We ran DFT-PBEsol on SnMg$_{2}$SiN$_{4}$ (P2$_{1}$, monoclinic) and found that its Θ$_{D}$ (elastic) is 613.8 K.
When Cd$_{5}$SSe$_{2}$Te$_{2}$ (Cm, monoclinic) is calculated with Stillinger-Weber (force field), the Θ$_{D}$ (elastic) is 230.7 K.
We ran PET-MAD-S 1.6 (machine-learned potential) on AlInP$_{2}$ (Cm, monoclinic) and found that its Θ$_{D}$ (elastic) is 373.1 K.
When TaZr$_{3}$C$_{4}$ (Pm-3m, cubic) is calculated with r2SCAN+D3(BJ)-ATM, the Θ$_{D}$ (elastic) is 686.7 K.
We ran PET-MAD-S 1.6 (machine-learned potential) on Al$_{3}$Ga$_{2}$InP$_{6}$ (Cm, monoclinic) and found that its Θ$_{D}$ (elastic) is 428.2 K.
We ran DFT-PBEsol on In3GaP4 (Pm) and found that its Θ$_{D}$ (elastic) is 316.8 K.
When HfZrSiGeO8 (I-4) is calculated with DFT-PBEsol, the Θ$_{D}$ (elastic) is 581.6 K.
When AlIn$_{2}$Sc$_{3}$N$_{6}$ (C2/m, monoclinic) is calculated with DFT-PBE, the Θ$_{D}$ (elastic) is 642.9 K.
When InMgMn$_{6}$C$_{2}$ (Fm-3m, cubic) is calculated with DFT-PBEsol, the Θ$_{D}$ (elastic) is 539.5 K.
When ScLa$_{7}$ (P-6m2, hexagonal) is calculated with PET-OMat-S (machine-learned potential), the Θ$_{D}$ (elastic) is 120.3 K.
We ran DFT-PBEsol on anti-Ruddlesden-Popper Sr4Sb2O (I4/mmm) and found that its Θ$_{D}$ (elastic) is 264.7 K.
When TiVGe2Si2 (F222) is calculated with DFT-PBEsol, the Θ$_{D}$ (elastic) is 602.8 K.
We ran WC on Y$_{2}$PN (P4/mmm, tetragonal) and found that its Θ$_{D}$ (elastic) is 503.6 K.
We ran DFT-PBEsol on Hf$_{2}$SrBaO$_{6}$ (Amm2, orthorhombic) and found that its Θ$_{D}$ (elastic) is 473.1 K.
When NbTaLiNaO$_{6}$ (R3, rhombohedral) is calculated with SevenNet-0 (machine-learned potential), the Θ$_{D}$ (elastic) is 347.6 K.
When In$_{3}$ScN$_{4}$ (Pm-3m, cubic) is calculated with DFT-r2SCAN, the Θ$_{D}$ (elastic) is 560.1 K.
When Pb$_{3}$SnTe$_{4}$ (Pm-3m, cubic) is calculated with MACE-MPA-0 (machine-learned potential), the Θ$_{D}$ (elastic) is 168.5 K.
We ran SevenNet-l3i5 (machine-learned potential) on Ta$_{2}$Na$_{3}$SbO$_{9}$ (P-3m1, trigonal) and found that its Θ$_{D}$ (elastic) is 583.7 K.
We ran MACE-MPA-0 (machine-learned potential) on Sn$_{3}$Sr$_{2}$BaO$_{9}$ (P-3m1, trigonal) and found that its Θ$_{D}$ (elastic) is 485.0 K.
When GaAlSb$_{2}$ (P-4m2, tetragonal) is calculated with DFT (LDA), the Θ$_{D}$ (elastic) is 274.8 K.
When InAlN$_{2}$ (P-4m2, tetragonal) is calculated with DFT-PBE, the Θ$_{D}$ (elastic) is 538.2 K.
We ran DFT-PBEsol on ZrTiCN (P4/mmm, tetragonal) and found that its Θ$_{D}$ (elastic) is 809.2 K.
We ran MACE-MPA-0 (machine-learned potential) on NbY$_{3}$O$_{7}$ (Cmcm, orthorhombic) and found that its Θ$_{D}$ (elastic) is 513.3 K.
When Ge$_{2}$SiC$_{3}$ (Cm, monoclinic) is calculated with MACE-MPA-0 (machine-learned potential), the Θ$_{D}$ (elastic) is 535.2 K.